r2SCAN meta-GGA predicts that MgBeAl2Te5 [#8] has a density of 4.38 g/cm³, an energy above competing phases of 52 meV/atom and a cohesive energy of 3.28 eV/atom.